Calculated properties

Ru/Ge(110) metal-semiconductor junction | r²SCAN with HSE06 band edges | n-type SBH: 0.38 eV | p-type SBH: 0.27 eV [expt.: Ru on Ge: Schottky barrier for electrons 0.38 eV (300 K, n-type, highest reported value)]